Ir4ZrBi3O14 (R-3m, no. 166) by PBEsol => crystallographic density Dx 10.72 g/cm3, signed distance to the hull of all other phases (positive above) 50 meV per atom, density of states at the Fermi energy 0.37 per eV per atom
HfMg2As (Cmcm, no. 63) by r2SCAN+rVV10 => crystallographic density Dx 6.54 g/cm3, signed distance to the hull of all other phases (positive above) 253 meV per atom, cohesive energy per atom 3.69 eV atom⁻¹, density of states at the Fermi energy 0.39 per eV per atom
Ti2CrSn4 (Pbcm) by r²SCAN => crystallographic density Dx 7.00 g/cm3, signed distance to the hull of all other phases (positive above) 58 meV per atom, cohesive energy per atom 3.86 eV atom⁻¹, density of states at the Fermi energy 0.33 per eV per atom
GeSb2Po2Se2 (R-3m, no. 166) by r2SCAN+D4 => crystallographic density Dx 7.19 g/cm3, signed distance to the hull of all other phases (positive above) 33 meV per atom, density of states at the Fermi energy 0.00 per eV per atom
Ir2SrO5 (P-1, no. 2) by r²SCAN => crystallographic density Dx 8.09 g/cm3, signed distance to the hull of all other phases (positive above) 63 meV per atom, cohesive energy per atom 5.23 eV atom⁻¹
Zn3MoO5 (P3) by r²SCAN => crystallographic density Dx 5.92 g/cm3, signed distance to the hull of all other phases (positive above) 61 meV per atom, cohesive energy per atom 4.44 eV atom⁻¹, density of states at the Fermi energy 0.06 per eV per atom
KBa2SrCrTiRu2O12 (Cmme) by r²SCAN => crystallographic density Dx 6.08 g/cm3, signed distance to the hull of all other phases (positive above) 45 meV per atom, cohesive energy per atom 5.48 eV atom⁻¹
Co2SrGeO6 (Cmcm, no. 63) by r2SCAN+U => crystallographic density Dx 5.11 g/cm3, signed distance to the hull of all other phases (positive above) -12 meV per atom